{"formula": "MgGa2SiN4", "sg": "I-42m, tetragonal", "case": "-1.5% (001) biaxial strain", "xc": "DFT (PBEsol)", "mean atomic volume [Å³/atom]": 10.8}
{"formula": "TaPt", "sg": "P4/nmm, tetragonal", "xc": "HSE12s", "D(E) averaged from about 0.2 eV below to about 0.2 eV above E_F [states/eV per atom]": 0.335, "average v_F [10⁵ m/s]": 6.671}